{"compound": "isolated slab of 6 cation layers cleaved from bulk rutile TiO2 (P42/mnm) along the (100) plane", "system": "2×2 surface unit cell, area 54 Å², HCl adsorbed on both sides, 3 on each", "method": "r²SCAN+rVV10", "remark": "not checked against measurements; sensitive to the arrangement of H", "magnitude of the difference between its faces' vacuum levels [eV]": 0.07, "change in ionisation energy from the bare film (from the bulk band edge, mean of both faces) [eV]": 0.43}
{"compound": "reaction [Mn(H2O)6]²⁺ + HPO4²⁻ ⇌ [Mn(HPO4)(H2O)5] + H2O in aqueous solution", "system": "ligand, in any protonation state: phosphate", "method": "ωB97M-V/C-PCM//B3LYP-D4 with no outer waters", "remark": "the same calculation in ωB97M-V/SMD missed its lab check", "log10 of the binding constant at 25 °C": 19.6}
{"compound": "SiH(GeH3)(SiH3)-SiH3 + H2O2 reaction in water (Si-Si bond oxidation, SiGe cluster model)", "system": "explicit solvation by 3 extra waters, 1 molar etchant, oxidation in more than one elementary step", "method": "ωB97M-V/C-PCM//B3LYP-D4", "remark": "this method missed its lab check; the change with temperature is unreliable", "log10 of the Eyring rate per bond in s⁻¹ (80 °C, 1 mol/L of etchant)": -10.3}
{"compound": "aqueous-phase reaction of HF, aided by H3O⁺, with the silicon nitride model compound Si(NHSiH3)2F-NHSiH3 to break the Si–N bond", "system": "3 extra explicit H2O, [preassociated etchant] = 1 M, associative mechanism", "method": "LC-ωPBE-D3(BJ)/SMD//B3LYP-D4", "remark": "this method missed its lab check", "Gibbs energy of the product complex relative to the separated reactants (25 °C) [kJ/mol]": -69.6}
{"compound": "cubic SrTiO3", "space_group": "Pm-3m", "system": "Zn on Ti's site", "method": "HSE06", "distance from the Zn atom to its nearest neighbour, O (charge +2) [Å]": 1.92, "displacement of the Zn atom from the lattice site (charge +2) [Å]": 0.20, "distance from the Zn atom to its nearest neighbour, O (charge +1) [Å]": 1.89, "displacement of the Zn atom from the lattice site (charge +1) [Å]": 0.30, "distance from the Zn atom to its nearest neighbour, O (charge -2) [Å]": 2.05, "displacement of the Zn atom from the lattice site (charge -2) [Å]": 0.00}
{"compound": "interstitial O in amorphous In-Ga-Zn oxide (In:Ga:Zn = 5:1:6)", "system": "at a site where it rests at charge 0 as a peroxide ion, with O bonded to Zn at 2.00 Å, In at 2.18 Å, and O bonded to Zn at 2.05 Å, In at 2.20 Å, In at 2.34 Å", "method": "DD-PBE0", "remark": "a learned potential made the glass; not checked against measurements, and a related check on crystals missed; a single hole may be bound too weakly; one site in one model; includes a lasting rearrangement of the glass", "transition level below conduction band (0/-1) [eV]": 0.88, "transition level below conduction band (-1/-2) [eV]": 1.58, "transition level above valence band (0/-1) [eV]": 2.09, "transition level above valence band (-1/-2) [eV]": 1.38}
{"compound": "gaseous Zn(NHtBu)", "system": "name: (tert-butylamido)zinc", "method": "binary-encounter-Bethe (BEB) theory on Hartree-Fock orbitals with an ωB97M-V threshold", "remark": "not checked against measurements", "total electron-impact ionization cross section at 50 eV [Å²]": 15.0, "total electron-impact ionization cross section at 70 eV [Å²]": 15.9, "total electron-impact ionization cross section at 100 eV [Å²]": 15.6, "total electron-impact ionization cross section at 200 eV [Å²]": 12.7, "total electron-impact ionization cross section at 500 eV [Å²]": 7.72, "total electron-impact ionization cross section at 1000 eV [Å²]": 4.79}
{"compound": "the reaction cyclo[CCHCHCHCHCH]* → cyclo[CCCHCHCHCH]* + H* on Ru/Si-terminated CsCl-type RuSi(110)", "method": "optB88-vdW//rev-vdW-DF2", "remark": "not checked against measurements", "reaction energy (each species adsorbed separately) [eV]": 0.55}
{"compound": "amorphous mixed oxide of indium, gallium and zinc in the atomic proportions 2:1:1", "system": "O atom (bonded to 2 In and 2 Zn at 1.97 to 2.17 Å), non-defective cell, melt-quench realization 7", "method": "r2SCAN", "remark": "such values missed their lab check; a learned potential made the glass", "quadrupole coupling C_Q of ¹⁷O [MHz]": -1.98, "field-gradient asymmetry η": 0.74}
{"compound": "Cu2O(100) with 5.6 bridging OH per nm² (a model of copper's native oxide)", "system": "HfCl4 adsorbed on a full inhibitor layer of (dimethylamino)trimethylsilane (bound by SiMe3(NMe2) + H* → SiC3H9* + C2H7N; 2.8 per nm²), less one molecule per cell,, 1.43 nm² cell", "method": "rev-vdW-DF2//r²SCAN+rVV10", "remark": "not checked against measurements; includes a rearrangement of the surface", "molecular adsorption energy (negative if bound) [eV]": -1.33}
{"compound": "beta-Si3N4", "space_group": "P63/m", "system": "complex formed by H in an interstitial position and H in an interstitial position, charge -1, spin 1/2, about Cs symmetry, nucleus: Si with 4 N at 1.71 to 1.74 Å, 5.58 Å from the atom with the most spin", "method": "DD-PBE0 on HSE06 geometries", "remark": "this charge is never the stable one; the isotropic part lacks core polarization", "isotropic ²⁹Si hyperfine coupling a [MHz]": -11.1, "axial ²⁹Si hyperfine coupling b (A∥ = a + 2b) [MHz]": -0.60}
{"compound": "ordered Hf0.5Zr0.5O2", "space_group": "Pc", "system": "oxygen divacancy, polar orthorhombic phase, Hf and Zr in alternate (001) planes, charge 0, on the O site with 2 Hf at 2.12 to 2.24 Å and 2 Zr at 2.15 to 2.26 Å, atom: O with 2 Hf at 2.10 to 2.17 Å and 2 Zr at 2.16 to 2.33 Å, 2.4 Å from the defect", "method": "HSE06 ΔSCF on r²SCAN geometries", "remark": "such values missed their lab check", "core-level O 1s binding-energy shift (relative to the same site in the perfect crystal) [eV]": 0.07, "core-level O 1s binding-energy shift (relative to the mean over O's sites in the perfect crystal) [eV]": 0.32}